First-principles data

Compound, Symmetry, Case, Theory, Remark, d(Ni–Al) of the most stretched bond at tensile strain ε = 25% [Å]
cubic NiAl (nickel monoaluminide), Pm3̄m, "under uniaxial tension along [221], all other stress components relaxed", DFT-r2SCAN, past the first instability in r2SCAN, 3.049